[DFT-LDA] SnInCu (P4/nmm) (remark: doubtful: it includes the strain energy of another functional's geometry): energy relative to the F-43m structure = 6.15 meV/atom
[DFT (PBEsol)] PtHfGe (Pnma): energy relative to the F-43m structure = 20.79 meV/atom
[PET-MAD-S 1.6 (machine-learned potential)] InAuHf (P4/nmm): energy relative to the F-43m structure = 117.6 meV/atom